Simulation summary

## MgAg2GeO4 in I-4
DFT (r2SCAN) results
lowest q = 0 optical phonon frequency ν_opt (minus sign if imaginary): 44.64 1/cm

## Ba3Sr3AgZn2 in P31m
DFT (PBEsol) results
electronic DOS in a window of about ±0.4 eV centered on the Fermi energy: 1.183 states/eV per atom